PBE gives zinc-blende ZnSe in F-43m (-1.5% biaxial strain in the (001) plane) (remark: doubtful) an average high-frequency dielectric constant of 7.382 and a long-wavelength refractive index n∞ averaged over polarisation directions of 2.717. Experiment gives unstrained ZnSe (F-43m) an electronic permittivity of 5.7 and a refractive index of 2.4 (at 2500 nm).
PBEsol gives zinc-blende BP in F-43m an average high-frequency dielectric constant of 9.305. Experiment gives BP (F-43m) an electronic permittivity of 7.8 (300 K).